r²SCAN run on orthorhombic Ag-Cu-Pt compound Ag3Cu3Pt (space group Cmcm) (remark: doubtful: two programs disagree under PBEsol) finished: longest center-to-vertex distance in the Cu coordination polyhedron = 3.082 Å
r²SCAN run on orthorhombic Ru-Ni-Cu compound RuNiCu (space group Imm2), uniaxially strained by +2.4% along [010] finished: longest center-to-vertex distance in the Cu coordination polyhedron = 2.602 Å, mean strain normal to the load axis = -0.924 %
r²SCAN run on orthorhombic CuC2N3 (space group Pnma), biaxially strained by +1% in the (001) plane finished: longest center-to-vertex distance in the Cu coordination polyhedron = 1.811 Å
r²SCAN run on Fr3RbCu4 (space group Pmmm) finished: longest center-to-vertex distance in the Cu coordination polyhedron = 4.412 Å
r²SCAN run on orthorhombic strontium copper oxide (SrCuO2) (space group Cmcm), under 5 GPa finished: longest center-to-vertex distance in the Cu coordination polyhedron = 1.946 Å, volume strain εV = -4.830 %
r²SCAN run on orthorhombic Cu-In-Sn-Bi compound Cu3InSn3Bi (space group Pmm2), under 4.5 GPa finished: longest center-to-vertex distance in the Cu coordination polyhedron = 2.808 Å, volume strain εV = -6.992 %
PBEsol run on orthorhombic potassium uranium copper sulfide (KUCuS3) (space group Cmcm), uniaxially strained by +1.5% along [001] finished: longest center-to-vertex distance in the Cu coordination polyhedron = 2.335 Å, mean strain normal to the load axis = -0.319 %
r²SCAN run on orthorhombic Cu-Ag compound CuAg5 (space group Cmmm), biaxially strained by +1.5% in the (001) plane finished: longest center-to-vertex distance in the Cu coordination polyhedron = 2.861 Å, (001) out-of-plane strain = -2.446 %
r²SCAN run on triclinic WCuO4, uniaxially strained by +3% along [001] finished: longest center-to-vertex distance in the Cu coordination polyhedron = 2.007 Å, mean strain normal to the load axis = -0.566 %
r²SCAN run on orthorhombic yttrium cobalt copper sulfide (Y4CoCuS2) (space group Amm2), biaxially strained by +1.5% in the (001) plane finished: longest center-to-vertex distance in the Cu coordination polyhedron = 2.483 Å, (001) out-of-plane strain = -1.029 %
HSE06 run on orthorhombic AlCuSSe (space group I212121), biaxially strained by +2% in the (010) plane finished: longest center-to-vertex distance in the Cu coordination polyhedron = 2.468 Å
r²SCAN run on monoclinic InAl2Cu4BS8 (space group C2), biaxially strained by +0.5% in the (001) plane finished: longest center-to-vertex distance in the Cu coordination polyhedron = 2.406 Å, (001) out-of-plane strain = -0.394 %